[DFT (r2SCAN)] TaNb7O12 [R3]: energy of formation = -2.66 eV/atom
[DFT (PBEsol)] Ga4AlAs5 [I-4], (100) surface, 13.5 Å film: electron affinity = 3.73 eV
[DFT (PBEsol)] FeNiSnO4 [Imma, No. 74], Bi substituting for Fe, 1 in every 4 substituted: density of states within about 0.4 eV of the Fermi level = 0.542 states/eV per atom, spin polarisation near the Fermi level = -26.74 %, net spin moment of the cell = 5.66 μB, largest spin moment on one atom = 3.322 μB
[r2SCAN+D3(BJ)] (100) Ta4AlGe surface [I422, No. 97], 12.5 Å slab: work function = 3.79 eV
[TM] (10-10) MgZn5Se4Te2 surface [P31m, No. 157], 18.5 Å slab: electron affinity = 3.70 eV
[DFT (r2SCAN)] (001) BaCuAs surface [P213, No. 198], 13.2 Å slab: ionization energy = 2.83 eV
[DFT (r2SCAN)] Zr3Ti3V4Si6 [Amm2, No. 38], neutral missing Si atom (next to 2 Si, 2 Ti, 4 V and 3 Zr), 32-atom cell, chemical potentials of the pure elements: defect formation energy = 3.86 eV
[rev-vdW-DF2] SbSe [Cm, No. 8]: lattice constant a = 5.709 Å, lattice constant b = 14.17 Å, lattice constant c = 3.978 Å, density = 5.772 g/cm³, mean distance to the nearest neighbour = 2.713 Å, mean distance from Se to its 2 nearest neighbours = 2.722 Å
[DFT (r2SCAN)] (010) Pb3SnSe4 surface [C2/m, No. 12], 10.7 Å slab: ionization energy = 4.36 eV
[r2SCAN+SOC] CrPtPd6 [P4/mmm, No. 123]: density of states within about 0.4 eV of the Fermi level = 1.252 states/eV per atom, largest spin moment on one atom = 3.462 μB, largest orbital moment on one atom, in size = 0.105 μB
[DFT (PBEsol)] MnFe2Co9 [P4/mmm, No. 123]: elastic constant C13 = 184.2 GPa, elastic constant C33 = 315.0 GPa, elastic constant C44 = 153.2 GPa, largest spin moment on one atom = 2.374 μB, Poisson's ratio (Hill average) = 0.294
[MACE-MPA-0 (machine-learned potential)] MoNi2Si3 [R3m]: elastic constant C44 = 79.64 GPa, Poisson's ratio (Hill average) = 0.372, longitudinal speed of sound in a polycrystal = 6.324 km/s, transverse speed of sound in a polycrystal = 2.857 km/s, elastic Debye temperature = 399.1 K